DFT results

1. ZrS2 [P21/m, monoclinic]: HSE06 cell volume per atom 20.3 Å³ per atom
2. ZrTi2SnSe8 [C2/m, monoclinic], neutral point defect Va_Se (next to 1 Sn, 1 Ti and 1 Zr), supercell size: 36 atoms, reference: pure elements: rVV10 energy of formation 0.92 eV
3. Ba3Nb4O12 [Im-3m, cubic], point defect K_Ba, 1/6 substitution: PBEsol DOS within ~0.4 eV of EF 0.155 states/eV per atom
4. FeCN2 [P63/mmc, hexagonal], (11-20) face, 6.1 Å thick film: PBEsol (remark: not the ground state) workfunction 4.59 eV
5. AgSbS2 [P2/c, monoclinic], (001) face, 10.8 Å thick film: LDA (remark: doubtful: it includes the strain energy of another functional's geometry) surface energy σ 0.40 J/m²
6. antifluorite Mg2Ge [Fm-3m], As substituting for Mg, 1 in 32: r2SCAN a-axis lattice constant 6.368 Å, average nearest-neighbor distance at the 4-coordinate dopant site 2.776 Å, ΔV_atom/V_atom 0.077 %
7. Mg3RhAl3Si2 [P31m, trigonal], neutral point defect B_i, supercell size: 54 atoms, reference: pure elements: SevenNet-l3i5 (machine-learned potential) energy of formation 0.98 eV
8. TiTaIn2 [P4/mmm, tetragonal], (110) face, 8.3 Å thick film: PBEsol workfunction 4.13 eV
9. Ni2CuBi4 [P21/m, monoclinic]: HISS DOS within ~0.4 eV of EF 0.270 states/eV per atom
10. Ni2AlO4 [I41/amd], neutral B interstitial, 28-atom cell, from the pure elements: HSE06 (remark: doubtful: it includes the strain energy of another functional's geometry) energy of formation -5.40 eV
11. Ba2Pt6GeAs [R-3m, rhombohedral]: PET-MAD-S 1.6 (machine-learned potential) GH 33.92 GPa, polycrystalline Young's modulus (Hill) 92.96 GPa, stiffness matrix element C11 190.7 GPa, stiffness matrix element C12 93.12 GPa, stiffness matrix element C13 87.89 GPa, stiffness matrix element C33 162.0 GPa
12. Ca2Ru3CoB4 [P-4m2, tetragonal], point defect C_B (next to 4 Ru), 1/16 substitution: r2SCAN+rVV10 energy of substitution 0.75 eV
13. Co3In2O8 [C2/m, monoclinic], neutral point defect Va_In, 26-site supercell: r2SCAN+rVV10 DOS within ~0.4 eV of EF 0.335 states/eV per atom, spin polarization P close to the Fermi level -71.79 %, total spin magnetic moment of the cell 5 Bohr magnetons, largest on-site spin moment 0.621 Bohr magnetons
14. Sr2Mg5In3 [P-4m2, tetragonal], neutral point defect In_Mg (site 4 of 4), supercell size: 30 atoms, reference: pure elements: PET-OMat-S (machine-learned potential) energy of formation -0.64 eV
15. Y6SiC2I6 [C2/m, monoclinic]: r2SCAN+D3(BJ) cell volume per atom 28.7 Å³ per atom
16. Mg6Zn3HgS2Te8 [Cm, monoclinic]: PBEsol cell volume per atom 29.7 Å³ per atom
17. Mn2Fe3Ni3 [P4mm, tetragonal]: HSE03 net spin moment 2.41 μB per atom
18. Zn4Cd6SeSTe8 [P1, triclinic]: PBE0 (remark: doubtful: it includes the strain energy of another functional's geometry) energy relative to the composition-weighted average of Zn2Cd3SeTe4 and Zn2Cd3STe4 in their Cm forms 0.137 meV/atom
19. RhCoPd2As2 [P-4m2, tetragonal]: MS-B86bl DOS within ~0.4 eV of EF 0.254 states/eV per atom
20. RhAsP [P21, monoclinic], (100) face, 16.2 Å thick film: PBEsol electron affinity χ 5.06 eV
21. PtAgCu2 [P4/mmm, tetragonal]: PBEsol cell volume per atom 13.6 Å³ per atom
22. Mo3PtSe2S2Te4 [Cm, monoclinic]: r2SCAN E_form -0.49 eV atom⁻¹
23. LiBaP [P-6m2, hexagonal]: HISS theoretical band gap Eg 1.60 eV
24. Sr6TeSe2I6 [C2/m, monoclinic]: PBEsol+D3(BJ) (remark: doubtful: it includes the strain energy of another functional's geometry) energy relative to the composition-weighted average of Sr2TeI2 and Sr2SeI2 in their R-3m forms 5.057 meV/atom
25. Hf3S3Se2Te [P3m1, trigonal], point defect Bi_Te, 1/4 substitution: r2SCAN+D3(BJ) DOS within ~0.4 eV of EF 0.189 states/eV per atom
26. TiS2I2 [C2/m, monoclinic]: r2SCAN+D3(BJ) cell volume per atom 28.9 Å³ per atom
27. Sc2TiB6 [P6/mmm], (10-10) surface, 4.6 Å film: TM (remark: doubtful: it includes the strain energy of another functional's geometry) surface energy σ 3.30 J/m²
28. Rb2ZrBr6 [Fm-3m]: evGW0@r2SCAN theoretical band gap Eg 5.53 eV
29. Pt7Ni2, (11-20) slab, thickness ≈ 7 Å, indexed as {211} in the underlying cubic cell, Pd substituted for the outermost Pt: PBEsol workfunction 5.14 eV
30. W2MoCrN4 [P-6m2], (11-20) surface, 7.0 Å film: PBEsol surface energy σ 2.61 J/m²
31. HfS2Br2 [C2/m, monoclinic], two-dimensional (2D) nanosheet, 2-layer stack: r2SCAN+D3(BJ) electron affinity χ 4.23 eV
32. Nb4W3C3N4 [P3m1], As substituting for N (site 4 of 4), 25% As: PBEsol+DMFT highest long-lived on-site d-electron moment in the paramagnetic (PM) phase 0.103 Bohr magnetons, largest equal-time local magnetic moment of any d shell 1.670 Bohr magnetons